First-principles data

## reaction of Mo(PF3)6 gas with 18 CH3CH(CH3)OH gas to form solid molybdenum, 18 CH3C(CH3)O(g), 6 PH3(g) and 18 HF(g)
r2SCAN+rVV10//rev-vdW-DF2 results
remark: this method missed its lab check, putting depositions too far uphill
thermodynamic driving force as ΔG of reaction at 400 °C, each gas at 1 bar: -0.77 eV

## hydroxylated (-111)-oriented monoclinic HfO2 surface with 2.3 × 10¹⁴ terminal and 2.3 × 10¹⁴ bridging OH per cm², band of the antisymmetric Hf-O stretch of O bonded to three Hf and Mo (mixed with the Hf-O stretch of O bonded to Hf and Mo; Mo-O stretch of O bonded to three Hf and Mo; one mode per cell) at the reacting site before the step O-MoO2Cl* + H2O → O-MoO2(OH)* + HCl (earlier: MoO2Cl2 binds at O-H and loses Cl as HCl), 1.3 nm² surface cell
PBEsol results
⟨d⟩ of the stretching bonds: 2.170 angstrom